Computed values

We ran r2SCAN ΔSCF on an O atom (of a hydroxyl; neighbours Zn at 2.02 Å (which has 4 O), In at 2.17 Å (5 O), In at 2.32 Å (5 O); H at 0.990 Å; 0.99 Å from the defect) at interstitial H (charge -1; as a hydroxyl; nearest metals In at 2.5 Å, Zn at 2.6 Å, In at 2.6 Å, Ga at 2.8 Å and Zn at 2.8 Å) in a-InGaZnO4 (cooling rate 3 K/ps) (remark: a learned potential made the glass; it may ionize in a larger cell; metals trap two of the electrons, and in HSE06 such forms are almost never as stable as charge +1; without the cell's charged background, about 0.2 eV higher per unit of positive charge) and found that its E_B(O 1s) − ⟨E_B(O 1s, defect-free film)⟩ is 1.72 eV.